Simulation summary

At the HSE06 hybrid DFT level, MnGa (R-3m) shows a density of states within about 0.4 eV of the Fermi level of 0.402 states/eV per atom, a spin polarisation near the Fermi level of -54.64 % and a largest spin moment on one atom of 3.765 μB.
At the PET-MAD-S 1.6 (machine-learned potential) level, ReMo2WB8 (Pm) shows a volume of 9.1 Å³/atom.
At the MS-PBEl level, the neutral point defect V_{Ta} (site 2 of 2) in HfTa2NbN4 (P3m1) (simulation box of 32 atoms) shows a density of states within about 0.4 eV of the Fermi level of 0.270 states/eV per atom.
At the r2SCAN+SOC level, ZrTiGe (I4/mmm) shows a density of states within about 0.2 eV of the Fermi level of 0.939 states/eV per atom.
According to PBEsol+D3, RbZn4P3 (R-3m) has a theoretical widest gap near the Fermi level of 0.360 eV and a theoretical gap between filled and empty levels of 0.360 eV.
According to DFT-LDA, the (001) facet of NaHF2 (Pnnm) (5.2-Å-thick slab) (remark: doubtful: it includes the strain energy of another functional's geometry) has a surface energy of 0.57 J/m2.
According to HSE06 hybrid DFT, VNi4Al (C2/m) has a volume of 11.2 Å³/atom.
At the HSE12 level, the neutral point defect V_{Cd} (site 4 of 5) in Cd5ZnS4Se2 (Cm) (simulation box of 24 atoms) (remark: doubtful) shows a net spin moment of the cell of 2 μB.